Simulation summary

Calculations on LuTiO3Cl [C2/m] (+1.6% biaxial strain parallel to (010), zero out-of-plane strain) with PBE (remark: doubtful) yield an elastic strain energy of 4.136 meV atom⁻¹.